Computed values

r²SCAN+U predicts that PbCuF6 (P-1) has a calculated electronic band gap of 2.04 eV.
HSE06 hybrid DFT predicts that SnV2O6 (P42/mnm) has a calculated electronic band gap of 2.40 eV.